DFT results

With ωB97X-D3(BJ), we obtain for gaseous MoCl5(NHMe2) (name: pentachloro(dimethylamine)molybdenum) a θ_max(Cl–Mo–N) of 172 degrees.
With ωB97X-D3(BJ), we obtain for gaseous MoCl4(NCMe) (name: (acetonitrile)tetrachloromolybdenum) a θ_max(Cl–Mo–N) of 180 degrees.